First-principles data

Within r2SCAN+rVV10, Al11 Re4 in P-1 is found to have a V/N of 15 A^3/atom. ordered K0.5Na0.5BeF3 in P1 was studied in r2SCAN+rVV10, where its E_form equals -3.3 eV atom⁻¹. Within HSE06+D3, Ge1 In1 Te3 in R-3 is found to have a calculated energy band gap of 0.9 eV. Cs2 I6 Ni1 V1 in Fm-3m was studied in r2SCAN+rVV10, where its E_form equals -1.0 eV atom⁻¹. Se4 Si1 Sn2 in Pc was studied in r²SCAN, where its V/N equals 32 A^3/atom. Cs2LiInF6 in Fm-3m was studied in QSGW, where its calculated energy band gap equals 11.7 eV. Hg2MoO4·H2O in P1 was studied in r²SCAN, where its V/N equals 17 A^3/atom. Within PBEsol, S2 Sc1 Y1 in Fd-3m is found to have a density of 4.40 g/cm3 and a density of states at the Fermi level of 0.50 per eV per atom. Within r2SCAN+rVV10, Na1 O5 Ta2 in Cmmm is found to have an E_form of -2.9 eV atom⁻¹. La2O2Te in I4/mmm (temperature: 300) was studied in r²SCAN, where its r2SCAN BTE 4ph share of heat-carrying phonon scattering at T = 300 K equals 13 % and its phonon MFP at 50% of cumulative κ_L at 300 K from the Boltzmann transport equation with r2SCAN equals 25.8 nm. C2 In1 S1 Ti4 in P-6m2 was studied in r²SCAN, where its V/N equals 14 A^3/atom. Within r²SCAN, As1 Cd4 Cl1 Se2 in Pmn21 is found to have a conduction-band effective mass of 0.13 m₀. Nb1 O4 Rh1 in I41md was studied in r2SCAN+rVV10, where its E_form equals -2.1 eV atom⁻¹. Tl2BaI4 in I4/mmm was studied in r2SCAN+rVV10, where its minimum optical vibrational frequency equals -14 cm-1 and its highest vibrational frequency equals 110 cm-1. Te1 Zn1 in P-3m1 was studied in r2SCAN+rVV10, where its E_form equals -0.4 eV atom⁻¹. When Te1 Zn1 (F-43m) is measured, the formation enthalpy is -117.57 kJ/mol. Within LDA, Cl7 S1 Tl1 in P3 is found to have a 1/α at 30.4 nm (TDDFT) of 103.3 nm, a 1/α at 58.4 nm (TDDFT) of 14.7 nm, a TD-DFT reflectivity R at λ = 30.4 nm of 0.16 %, a TD-DFT reflectivity R at λ = 58.4 nm of 4.1 % and an attenuation length at λ = 30.4 nm normalized to its value at λ = 58.4 nm of 7.0. Within r²SCAN, Al1 O4 V1 in Cmcm is found to have a V/N of 11 A^3/atom. Fe1 Li4 N2 in C2/m was studied in r²SCAN, where its V/N equals 10 A^3/atom. Within optB86b-vdW, O1 Sn1 in P213 is found to have a calculated energy band gap of 2.1 eV. In the lab, O1 Sn1 (P4/nmm) shows a band gap of 0.7 eV (indirect, approximate). Within r²SCAN, Cu1 K1 Se3 Th1 in Cmcm is found to have a high-frequency dielectric constant of 5.71, a frequency of the softest optical mode at the Brillouin-zone center of 39 cm-1 and a highest zone-centre vibrational frequency including the LO shift of 220 cm-1. Within PBEsol, Au2 Ba1 La1 Sb2 in P-6m2 is found to have a magnetic moment of 0.0 μ_B/atom. Within r²SCAN, NaOH·H2O in Pna21 is found to have a static dielectric constant ε_0 of 10. Within r2SCAN+rVV10, Cl7 Cs2 Cu1 in I4/mmm is found to have a V/N of 28 A^3/atom. Bi1 Cl6 Cs2 Tl1 in Fm-3m was studied in r2SCAN+rVV10, where its minimum optical vibrational frequency equals -47 cm-1 and its highest vibrational frequency equals 277 cm-1. Within r2SCAN, of the electrons alone, at long wavelengths, In1 O4 V1 in I41/amd is found to have a refractive index n of 2.108 and a Δn of 0.136. 1T-ZrS2 in P-3m1 was studied in HSE06, where its calculated direct band gap equals 2.59 eV. H6 La1 Mg1 Na1 in P3m1 was studied in r2SCAN, static, by perturbation theory, where its powder average of the second-order non-linear coefficient d at zero frequency equals 2.07 pm/V and its largest zero-frequency second-harmonic coefficient d for co-polarized fields equals 2.63 pm/V. Within r²SCAN, InSn2Br5 in I4/mcm is found to have a conduction-band effective mass of 0.51 m₀. Within r²SCAN, F3 Mg1 Na1 in P4/mbm is found to have a high-frequency dielectric constant of 1.89, a minimum optical vibrational frequency of 48 cm-1, a highest zone-centre vibrational frequency including the LO shift of 641 cm-1 and a Na vibrational wavenumber (in phase with its own images) of 155 cm-1. YAuO2 in R-3m was studied in DD-r2SCANH with spin-orbit coupling, where its E_g^dir − E_g (DD-r2SCANH) equals 0.00 eV. Within r²SCAN, Co2 Ge3 Mg3 in Cmcm is found to have a V/N of 16 A^3/atom. Within r2SCAN, of the electrons alone, at long wavelengths, ordered K0.5Na1.5SO4 in P-3 is found to have a refractive index n of 1.499 and a Δn of 0.005.